We ran DFT-r2SCAN on an extra Au atom in amorphous Ta4N (relaxed from the largest voids, mean over sites) (remark: a learned potential made the glass) and found that its q_Bader(Au) at the energy minimum is -1.64 e, its atoms-in-molecules (AIM) volume of Au at its stable site is 21.8 Å³, its atomic magnetic moment of Au at a local energy minimum is 0 Bohr magnetons and its dNN of Au at its relaxed site is 2.61 Å.

We ran DFT-r2SCAN on vacancy-mediated migration of Au in cubic RuSi (ruthenium monosilicide) (Pm-3m, cubic) (on Ru's site, paired with a vacancy of Ru) and found that its QB(Au, TS) from Bader charge analysis is -0.92 e, its Au magnetic moment at the saddle point is 0 Bohr magnetons, its V_rel (saddle point) is 9.2 Å³, its d_min(Au-Si) at the TS is 2.58 Å and its d_min(Au-Ru) at the TS is 2.85 Å.

We ran DFT-r2SCAN on CuAu (P4/mmm) (L10 structure) and found that its Bader charge of Au on the site beside 8 Cu and 4 Au is -0.35 e and its Bader charge of Cu on the site beside 8 Au and 4 Cu is 0.35 e.

We ran DFT-r2SCAN on one added atom of gold in tetragonal Ti2CN (I41/amd, tetragonal) (an ordered alloy, having taken the site of one C, which it pushed off) and found that its Bader charge on Au is -0.87 e, its Au magnetic moment is 0 Bohr magnetons, its relaxation volume is 27.1 Å³, its minimum Au-C distance is 2.31 Å, its minimum Au-Ti distance is 2.40 Å and its minimum Au-N distance is 2.99 Å.

When Au migration by the interstitial mechanism in NbC (Fm-3m) is calculated with DFT-r2SCAN, the net atomic charge of Au from Bader analysis, lowest-energy state is -0.88 e, the magnetic moment of the gold atom in the minimum-energy configuration is 0 Bohr magnetons, the ΔV_rel (ground state) is 23.3 Å³, the closest Au-C contact in the lowest-energy structure is 2.20 Å and the closest Au-Nb contact in the lowest-energy structure is 2.50 Å.

When Au dissolved interstitially in amorphous silicon nitride SiN:H with 20% H (charge +2, mean over cells' lowest sites) is calculated with DFT-r2SCAN (remark: the glass is a bond-switching model; an electronic state is unsure; charge or spin leaves the guest in some cells; the guest binds to a flaw of the glass in some cells), the Bader charge of Au is -0.45 e and the net spin moment is 1 Bohr magnetons.

When an extra Au atom in amorphous InGaZnO4 (charge +1, mean over cells) is calculated with DFT-r2SCAN (remark: a learned potential made the glass), the Au Bader charge, transition-state configuration of migration is 0.41 e, the total spin moment at the transition state (TS) of the hop is 0.0 Bohr magnetons, the nearest-neighbor distance of Au at the transition state of migration is 2.05 Å and the transition-state strain energy of the glass matrix for migration is 2.78 eV.

When an Au atom dissolved interstitially in amorphous HfO2 (charge 0, mean over cells' lowest sites) is calculated with DFT-r2SCAN (remark: a learned potential made the glass), the Bader charge of Au is -0.07 e and the net spin moment is 1 Bohr magnetons.